Computed values

1. LaVF7 (space group P2_1/c, #14): r²SCAN+U+rVV10 density 4.44 g/cm³, energy above competing phases 6 meV/atom
2. ZnMnSn2N4(1 1 2) (space group I-4, #82): r²SCAN+rVV10 surface energy 1.37 J/m2
3. LaYTiO5 (space group P2_1/c, #14): r2SCAN formation energy -3.71 eV/atom
4. CsTaS4 (space group Cm): HSE06 theoretical least direct gap 2.12 eV, density 3.02 g/cm³, energy above competing phases 39 meV/atom
5. Zr2SnS6 (space group P-3m1): r²SCAN+rVV10 density 3.98 g/cm³, energy above competing phases 0 meV/atom, cohesive energy 5.14 eV/atom
6. Sr3CaAl2Ru2O12 (space group P4_2/nnm, #134): r2SCAN largest atomic moment 1.48 μB, magnetisation 0.00 T, lead of parallel spins over the best other order -77 meV per magnetic atom
7. TiBe6 (space group I4/mmm, #139): r2SCAN density 2.63 g/cm³, energy above competing phases 121 meV/atom, cohesive energy 4.02 eV/atom, states at Fermi level 0.31 per eV per atom
8. Lu2Co3Ru (space group P6_3/mmc, #194): r2SCAN shear modulus 20 GPa, Young's modulus 56 GPa
9. Co4Pd (space group R-3m, #166): r²SCAN+rVV10 magnetic moment 1.54 μB/atom
10. LiMnPd2 (space group P-6m2): r2SCAN bulk modulus 91 GPa
11. Ag2MnCO2F6 (space group P-1, #2): r2SCAN (remark: the magnetic order is undecided) largest atomic moment 2.45 μB, magnetisation 0.19 T, lead of parallel spins over the best other order -2 meV per magnetic atom
12. K5TbCu8F32 (space group P422, #89): HSE06 volume 15.7 Å³/atom